{"formula": "B₂O₆RhY", "sg": "No. 13", "xc": "r2SCAN", "calculated Eg^dir [eV]": 1.42}
{"formula": "PtRh₅", "sg": "No. 65", "xc": "r2SCAN", "bulk modulus B0 [GPa]": 281}
{"formula": "B₃C₂N₃", "sg": "No. 167", "xc": "r2SCAN+rVV10", "mean atomic volume [Å³ per atom]": 9.0}
{"formula": "Co4Ni3B3", "sg": "P63mc", "xc": "r2SCAN", "crystal density [g cm⁻³]": 8.22, "signed distance to the hull of all other phases (positive above) [meV per atom]": 67, "cohesive energy (E_coh) [eV/atom]": 5.29, "density of states at the Fermi energy [per eV per atom]": 0.66}